Computed values

At the r2SCAN on r2SCAN+rVV10 geometries level, one triplet O2 molecule in a-Hf2Si2O5N2 (lowest-energy site in one cell, centered 2.63 Å from the nearest atom of the pristine glass, shortest O–O contact 2.66 Å) (remark: not checked against measurements; a learned potential made the glass; the search can miss sites where the gas takes an electron or reacts) shows an energy of solution from the gas phase (negative if energetically favourable) of 0.22 eV. At the RPBE on r2SCAN geometries level, Bi_N in Ta4N3 (I4/mmm, no. 139) (rocksalt superstructure with ordered vacancies, minimum over the inequivalent sites) (remark: not checked against measurements) shows a Bi impurity formation energy, referenced to bulk Bi and N2 of 11.15 eV. At the PBEsol on r2SCAN geometries level, Fe on Ti's site in Ti2AlN (P63/mmc) (remark: not checked against measurements) shows a defect formation energy of dissolved Fe, chemical potentials fixed by bulk Fe and bulk Ti of 2.44 eV. At the DFT-r2SCAN level, I_i in TiSi2 (Fddd, no. 70) (most stable configuration, I on the site of a displaced Si atom, 5 Ti and 10 Si neighboring I, host Si left off lattice positions, I from HI with H2 evolution) (remark: not checked against measurements; the small cell strains the interstitial, raising its energy) shows a solution energy E_sol excluding zero-point energy of 4.91 eV and a zero-point-corrected energy of solution ΔE_sol of 4.93 eV. At the PBE0-D3(BJ) on r2SCAN+rVV10 geometries level, one CH4 molecule in a-GeSe2 (min.-energy site, 1 cell, d(center–nearest atom) = 1.9 Å in pristine glass, min. contact d(H···Se) = 2.99 Å) (remark: not checked against measurements; a learned potential made the glass; counted from a lower form of the glass) shows an energy of solution from the gas phase (negative if energetically favourable) of -0.30 eV. According to RPBE on r2SCAN geometries, interstitial Rh in Hf (P63/mmc) (remark: not checked against measurements) has an E_sol(Rh) vs. bulk Rh of 1.10 eV. According to PBEsol on rescaled r2SCAN geometries, interstitial O in Ti3SiC2 (P63/mmc) (most stable site, O taken from H2O with release of H2) (remark: not checked against measurements; the lowest interstitial has a host atom off its site, which may take a high barrier to reach) has a solution energy E_sol excluding zero-point energy of -0.03 eV and an impurity solution energy after r2SCAN zero-point correction of -0.27 eV. At the RPBE on rescaled r2SCAN geometries level, interstitial Cl in V2AlC (P63/mmc) (most stable site, Cl next to 3 Al and 2 V, Cl taken from Cl2 gas) (remark: not checked against measurements) shows a solution energy E_sol excluding zero-point energy of 3.43 eV and an impurity solution energy after r2SCAN zero-point correction of 3.47 eV. According to PBEsol on r2SCAN geometries, Sn_i in HfB2 (P6/mmm, no. 191) (remark: not checked against measurements; may not be converged with the cell's size; it pushes an atom of B off its site) has an E_sol(Sn) vs. bulk Sn of 13.65 eV. At the DFT-r2SCAN level, Fe_C in Mo2C (Pbcn, no. 60) (element-rich limits at μi = μi(pure element) or where a vacancy formation energy reaches zero, other compounds neglected) (remark: not checked against measurements) shows a defect formation energy of dissolved Fe, Mo-rich chemical potentials, bulk Fe reference of 3.90 eV and a defect formation energy of dissolved Fe, C-rich chemical potentials, bulk Fe reference of 4.40 eV. At the HSE06 on r2SCAN geometries level, an Ti atom dissolved interstitially in amorphous Al3O3N (q = +1 e, Fermi level in mid-gap, arithmetic mean over the global-minimum sites of the cells) (remark: not checked against measurements; a learned potential made the glass) shows a solution energy relative to a free titanium atom of -3.88 eV. According to DFT-r2SCAN, O trapped at a vacancy of Zr in ZrN (Fm-3m, no. 225) (O with 3 Zr and 4 N neighbors, incl. Zr vacancy formation, μ_O from H2O with H2 as product, μ_Zr from pure Zr) (remark: not checked against measurements; a site further from the vacancy may bind it more) has a solution energy E_sol excluding zero-point energy of 4.09 eV and a zero-point-corrected energy of solution ΔE_sol of 3.89 eV. At the optB86b-vdW on r2SCAN geometries level, Hf_Nb in NbSi2 (P6222, no. 180) (element-rich limits at μi = μi(pure element) or where a vacancy formation energy reaches zero, other compounds neglected) (remark: not checked against measurements) shows a defect formation energy of dissolved Hf, Nb-rich chemical potentials, bulk Hf reference of 0.12 eV and a defect formation energy of dissolved Hf, Si-rich chemical potentials, bulk Hf reference of -1.47 eV. At the PBEsol on r2SCAN geometries level, Pt_Si in Mo3Si (Pm-3n, no. 223) (element-rich limits at μi = μi(pure element) or where a vacancy formation energy reaches zero, other compounds neglected) (remark: not checked against measurements) shows a defect formation energy of dissolved Pt, Mo-rich chemical potentials, bulk Pt reference of -0.52 eV and a defect formation energy of dissolved Pt, Si-rich chemical potentials, bulk Pt reference of 0.97 eV. At the DFT-r2SCAN level, Cr_i in W2N (I41/amd, no. 141) (remark: not checked against measurements; the host's order may not be its lowest; the ideal crystal is unstable in this method) shows an E_sol(Cr) vs. bulk Cr of 5.49 eV. At the optB86b-vdW on r2SCAN geometries level, In_Ir in IrO2 (P42/mnm, no. 136) (element-rich limits at μi = μi(pure element) or where a vacancy formation energy reaches zero, other compounds neglected) (remark: not checked against measurements) shows a defect formation energy of dissolved In, Ir-rich chemical potentials, bulk In reference of -1.30 eV and a defect formation energy of dissolved In, O-rich chemical potentials, bulk In reference of -4.14 eV.